DFT results

Zn6Zr2Sc (P6/mmm) was studied in r²SCAN, where its bandwidth of hyperbolic dispersion equals 0.00 eV and its average interband ε₂ between 800 and 2500 nm equals 26.

Within r²SCAN+U, ZnCoP2O7 (C2) is found to have a n(O 2p) per atom summed over filled states of 5.1 and an occupied O 2p band center relative to the valence band maximum of -3.80 eV.